Calculated properties

Ge4SnSiN8 (space group R3m, #160) by r²SCAN → mean electronic relative permittivity 6.484
Li4Mg3Bi (space group Im-3m, #229) by GGA-PBE → transverse speed of sound in a polycrystal 2.452 km/s, elastic Debye temperature 295.3 K
o-hafnium oxide (space group Pca2_1, #29), (100)-oriented surface, 5.2 Å thick film by GGA-PBEsol → mean distance to the nearest neighbour 1.993 Å, distance between the film's outermost nuclei 4.490 Å, shortest distance between two atoms 1.989 Å
Al3BP4 (space group P-43m, #215) by r²SCAN → mean electronic relative permittivity 8.331, long-wavelength refractive index (mean over directions) 2.886, birefringence (extraordinary less ordinary index) 0.000